First-principles data

formula & space group & method & calculated minimum direct band gap [eV] \\
\hline
NaPbIrH6 & F-43m & HISS & 3.371 \\
TiMnIrGe & F-43m & HSE06 & 2.023 \\